Calculated properties

compound, symmetry, method, bulk modulus [GPa]
Ni₅Pd, "Cmmm, orthorhombic", DFT (r2SCAN), 209
Li₃Mg₂Cr₃Si₄O₁₆, "C2/m, monoclinic", r²SCAN+U, 178
Rb₆PbBr₈, "R3̄, rhombohedral", r²SCAN+rVV10, 17
AgBiO₂, "R3̄m, rhombohedral", r²SCAN+rVV10, 102
Li₂Al₂TiSi₃O₁₂, "P2₁, monoclinic", DFT (r2SCAN), 76
CaY₄Sb₄Te, "I4/mmm, tetragonal", DFT (PBEsol), 60
La₂Zr₂O₅SeS, "I4mm, tetragonal", DFT (r2SCAN), 117
Ga₂Al₄O₉, "C2/m, monoclinic", DFT (r2SCAN), 197